Simulation summary

Task: estimate the HISS result for the (100) surface plane of orthorhombic Cu5Ge in Cmmm (3.6 Å film) (remark: doubtful).
Answer: electronic DOS in a window of about ±0.2 eV centered on the Fermi energy 0.230 states/eV per atom

Q: What does LDA give for a slab model of the (110) surface of Zr2Al3 (about 9 Å thick ({210} on the underlying cubic axes), with Zn for the outermost Al)?
A: The electronic DOS in a window of about ±0.2 eV centered on the Fermi energy is 0.782 states/eV per atom.

Q: What does r2SCAN give for the (110) surface plane of tetragonal La4YAu5 in P4/mmm (10.4 Å film)?
A: The electronic DOS in a window of about ±0.2 eV centered on the Fermi energy is 0.840 states/eV per atom.

Task: estimate the HISS result for the (10-11) surface plane of rhombohedral Mg2In3 in R-3m (11.5 Å film).
Answer: electronic DOS in a window of about ±0.2 eV centered on the Fermi energy 0.342 states/eV per atom

Q: What does HSE06 give for a slab model of the (001) surface of AuAg4 (about 10 Å thick ({100} on the underlying cubic axes), with Cu for the outermost Ag)?
A: The electronic DOS in a window of about ±0.2 eV centered on the Fermi energy is 0.221 states/eV per atom.

Task: estimate the PBEsol result for the (110) surface of SrMg2Y in P4/mmm (5.6 Å film).
Answer: electronic DOS in a window of about ±0.2 eV centered on the Fermi energy 1.162 states/eV per atom

Task: estimate the PBEsol result for the (11-20) surface plane of trigonal Co5Pd3 in P3m1 (5.2 Å film).
Answer: electronic DOS in a window of about ±0.2 eV centered on the Fermi energy 1.104 states/eV per atom, spin polarization ratio near the Fermi energy -73.22 % and maximum local spin moment 1.995 μB

Q: What does PBEsol give for the (010) surface plane of monoclinic ZrTiMo2C4 in C2/m (4.6 Å film)?
A: The electronic DOS in a window of about ±0.2 eV centered on the Fermi energy is 0.425 states/eV per atom.

Task: estimate the PBEsol result for the (110) surface plane of tetragonal Y5P4S in I4/m (12.5 Å film).
Answer: electronic DOS in a window of about ±0.2 eV centered on the Fermi energy 0.183 states/eV per atom

Task: estimate the HSE06 result for the (100) surface plane of tetragonal BaNiGa3 in I4mm (8.8 Å film) (remark: doubtful).
Answer: electronic DOS in a window of about ±0.2 eV centered on the Fermi energy 0.466 states/eV per atom

Task: estimate the SOGGA result for the (11-20) surface of Zr4Sb2AsP in P-3m1 (3.8 Å film).
Answer: electronic DOS in a window of about ±0.2 eV centered on the Fermi energy 0.570 states/eV per atom

Q: What does PBEsol give for the (001) surface plane of monoclinic CaIrGaAl in C2/m (21.3 Å film)?
A: The electronic DOS in a window of about ±0.2 eV centered on the Fermi energy is 0.582 states/eV per atom.

Q: What does HSE06 give for the (10-10) surface plane of hexagonal Hf6NiSe2 in P-62m (12.7 Å film)?
A: The electronic DOS in a window of about ±0.2 eV centered on the Fermi energy is 0.612 states/eV per atom.

Task: estimate the PBEsol result for the (001) surface plane of orthorhombic ScTi5Co6 in Immm (12.6 Å film).
Answer: electronic DOS in a window of about ±0.2 eV centered on the Fermi energy 0.901 states/eV per atom and maximum local spin moment 0.000 μB

Q: What does PBEsol give for a slab model of the (100) surface of ZrS (about 9 Å thick, with O for the outermost S)?
A: The electronic DOS in a window of about ±0.2 eV centered on the Fermi energy is 0.670 states/eV per atom.

Task: estimate the r2SCAN result for the (100) surface plane of tetragonal SrHfPt in P4/nmm (9.3 Å film).
Answer: electronic DOS in a window of about ±0.2 eV centered on the Fermi energy 1.230 states/eV per atom

Q: What does MS-B86bl give for a slab model of the (110) surface of Ta2WCu (about 9 Å thick, with Pt for the outermost Cu)?
A: The electronic DOS in a window of about ±0.2 eV centered on the Fermi energy is 0.771 states/eV per atom.

Q: What does HSE06 give for a slab model of the (101) surface of TiBi2 (about 9 Å thick, with Pb for the outermost Bi)?
A: The electronic DOS in a window of about ±0.2 eV centered on the Fermi energy is 0.464 states/eV per atom.

Q: What does r2SCAN give for monoclinic ordered InAs0.4Sb0.6 in C2/m?
A: The electronic DOS in a window of about ±0.2 eV centered on the Fermi energy is 0.508 states/eV per atom.

Q: What does r2SCAN+D3(BJ)-ATM give for the (100) surface plane of monoclinic Ba8Au2P in C2/m (13.2 Å film)?
A: The electronic DOS in a window of about ±0.2 eV centered on the Fermi energy is 0.882 states/eV per atom.

Task: estimate the BEEF-vdW result for the (11-20) surface plane of rhombohedral SrAg2Zn in R-3m (9.1 Å film).
Answer: electronic DOS in a window of about ±0.2 eV centered on the Fermi energy 0.400 states/eV per atom

Task: estimate the WC result for the (010) surface of Mg2Ir2Al in Immm (5.6 Å film) (remark: doubtful).
Answer: electronic DOS in a window of about ±0.2 eV centered on the Fermi energy 0.374 states/eV per atom

Q: What does r2SCAN give for the (100) surface of CoPt8 in I4/mmm (12.4 Å film)?
A: The electronic DOS in a window of about ±0.2 eV centered on the Fermi energy is 1.173 states/eV per atom, the spin polarization ratio near the Fermi energy is -20.81 % and the maximum local spin moment is 2.363 μB.

Q: What does HSE12s give for the (10-10) surface of Sc6IrAs2 in P-62m (6.3 Å film)?
A: The electronic DOS in a window of about ±0.2 eV centered on the Fermi energy is 0.713 states/eV per atom.

Task: estimate the PBEsol result for the (100) surface plane of tetragonal Ti3Ge2 in P4/mbm (6.7 Å film).
Answer: electronic DOS in a window of about ±0.2 eV centered on the Fermi energy 1.339 states/eV per atom

Task: estimate the PBEsol result for the (11-20) surface plane of rhombohedral Hf2Ti2C3N in R-3m (6.3 Å film).
Answer: electronic DOS in a window of about ±0.2 eV centered on the Fermi energy 0.425 states/eV per atom

Q: What does optB88-vdW give for tetragonal AuGeP2 in I-42d?
A: The electronic DOS in a window of about ±0.2 eV centered on the Fermi energy is 0.490 states/eV per atom.

Task: estimate the rVV10 result for an ultrathin sheet of orthorhombic TaSe2 in Cmce (2 layers).
Answer: electronic DOS in a window of about ±0.2 eV centered on the Fermi energy 0.853 states/eV per atom

Task: estimate the r2SCAN+rVV10 result for the (10-10) surface plane of hexagonal Y3NiAl3Ge2 in P-62m (17.9 Å film).
Answer: electronic DOS in a window of about ±0.2 eV centered on the Fermi energy 0.413 states/eV per atom

Task: estimate the r2SCAN result for tetragonal SrCu2Si2 in I4/mmm.
Answer: electronic DOS in a window of about ±0.2 eV centered on the Fermi energy 0.307 states/eV per atom

Q: What does LDA give for the (11-20) surface plane of rhombohedral SrCaPtAl in R3m (12.9 Å film)?
A: The electronic DOS in a window of about ±0.2 eV centered on the Fermi energy is 0.797 states/eV per atom.

Q: What does LDA give for the (010) surface of RuIrO4 in Cmmm (9.5 Å film)?
A: The electronic DOS in a window of about ±0.2 eV centered on the Fermi energy is 0.584 states/eV per atom.